{"compound": "TiZr5N", "space_group": "Cm", "method": "r²SCAN", "average Zr nearest-neighbor distance [angstrom]": 2.253, "average Ti nearest-neighbor distance [angstrom]": 2.090}